Calculated properties

Si dangling bond (backed by two Si and one Ge) with N in place of the Si near the interface of HfO2/SiO2 on Si0.5Ge0.5(001) strained to Si, 0.6 Å into Si0.5Ge0.5 from interface 1 (top (001) face of Si0.5Ge0.5, in contact with SiO2) by DFT-HSE06 (remark: one site in one model; shallow levels aren't counted) => stable charge with the Fermi level at the VBM of Si0.5Ge0.5 0.00 e, stable charge with the Fermi level at the CBM of Si0.5Ge0.5 -1 e
H interstitial near the interface of SiO2 and Si0.5Ge0.5(001) strained to Si, host a-SiO2, depth from interface 2: 0.9 Å, bonded neighbors: 1 O at q = +1, 1 Si at q = -1 by DFT-r2SCAN (remark: one site in one model; shallow levels aren't counted; its rebonding leaves an atom further out short of a bond) => stable charge with the Fermi level at the VBM of Si0.5Ge0.5 0.00 e, stable charge with the Fermi level at the CBM of Si0.5Ge0.5 -1 e
Si vacancy with added 2 H near the interface of pseudomorphic Si0.5Ge0.5 on Si(001), 3.4 Å from interface 1 on the Si side by TASK (remark: one site in one model; shallow levels aren't counted) => stable charge with the Fermi level at the VBM of Si0.5Ge0.5 0.00 e, stable charge with the Fermi level at the CBM of Si0.5Ge0.5 -1 e